Calculated properties

Compound  Symmetry  Method  Result
La3Mg  I4/mmm  r²SCAN  La 5d partial density of states at the Fermi level per eV per La atom 1.22; La 4f partial density of states at the Fermi level per eV per La atom 0.11
Y<sub>2</sub>PtAg<sub>3</sub>  Pmm2, no. 25  r²SCAN  Y 4d partial density of states at the Fermi level per eV per Y atom 1.04; Pt 5d partial density of states at the Fermi level per eV per Pt atom 0.17; Ag 4d partial density of states at the Fermi level per eV per Ag atom 0.044